Ag1 Cs2 Se4 V1 (Ibam) by r²SCAN+rVV10 → net spin moment 0.00 Bohr magnetons per atom
Ga1 Ge1 Li1 Se4 (I-4) by r²SCAN+rVV10 → net spin moment 0.00 Bohr magnetons per atom
B6 Co20 Cr1 Hf2 (Fm-3m) by DFT (r2SCAN) (remark: the magnetic order is undecided) → net spin moment 0.98 Bohr magnetons per atom
As2 Cs1 In1 Zn1 (P2_1/c) by HSE06+D3 → net spin moment 0.00 Bohr magnetons per atom
C3 Ge1 Mo2 Zr2 (P6_3/mmc) by DFT (r2SCAN) → net spin moment 0.00 Bohr magnetons per atom
As1 La1 O1 (P2_1/m) by DFT (r2SCAN) → net spin moment 0.00 Bohr magnetons per atom
Mg4 N9 Ta3 Ti2 (C2/m) by DFT (r2SCAN) → net spin moment 0.00 Bohr magnetons per atom
Be1 Ca1 O4 Si1 (Cc) by DFT (r2SCAN) → net spin moment 0.00 Bohr magnetons per atom
S2 Sc1 Te2 Y1 (P1) by DFT (r2SCAN) → net spin moment 0.00 Bohr magnetons per atom
Cu1 Ge1 Si3 (P-3m1) by SCAN → net spin moment 0.00 Bohr magnetons per atom
Ga2SnTe4 (P4/n) by r²SCAN+rVV10 → net spin moment 0.00 Bohr magnetons per atom
Ag1 In1 Ti1 (F-43m) by DFT (r2SCAN) → net spin moment 0.00 Bohr magnetons per atom
Mg1 N2 Ti1 (R-3m) by DFT (r2SCAN) → net spin moment 0.00 Bohr magnetons per atom
Al1 B8 O3 Sc6 (P-3m1) by DFT (r2SCAN) → net spin moment 0.00 Bohr magnetons per atom
ordered Hf0.875Ti0.125O2 (P1) by DFT (r2SCAN) → net spin moment 0.00 Bohr magnetons per atom
S4 Tl2 Zn3 (Ibam) by DFT (r2SCAN) → net spin moment 0.00 Bohr magnetons per atom
molybdenum monoarsenide (P-6m2) by DFT (r2SCAN) → net spin moment 0.00 Bohr magnetons per atom
RbTi2V3O12 (R-3c) by r²SCAN+U → net spin moment 0.00 Bohr magnetons per atom
Al11 Co13 (P4/mmm) by DFT (r2SCAN) → net spin moment 0.23 Bohr magnetons per atom
B4 Cr3 Ge1 (P-6m2) by DFT (r2SCAN) → net spin moment 0.00 Bohr magnetons per atom
Mg11SnAs8 (P-3m1) by r²SCAN+rVV10 → net spin moment 0.00 Bohr magnetons per atom
Lu1 O6 Rb1 Sb1 Y1 (C2) by r²SCAN0 → net spin moment 0.00 Bohr magnetons per atom
I1 Te2 W1 (Pmmn) by r²SCAN+rVV10 → net spin moment 0.00 Bohr magnetons per atom
Ba2 K1 Nb2 O12 Pb1 Ti2 (P-4m2) by DFT (r2SCAN) → net spin moment 0.00 Bohr magnetons per atom